{"formula": "calcium iridium carbide Ca3Ir2C", "sg": "C2/c, monoclinic", "case": "(111)-oriented surface, Ca-terminated, with Ca and Ca beneath", "xc": "r²SCAN", "work function [eV]": 2.34}
{"formula": "inverse perovskite Sr3SnO", "xc": "r2SCAN+rVV10 with HSE06 band edges", "p-type pinning energy E_pin(p) − E_VBM [eV]": -1.27, "n-type doping limit (E_CBM − E_F) [eV]": -0.61}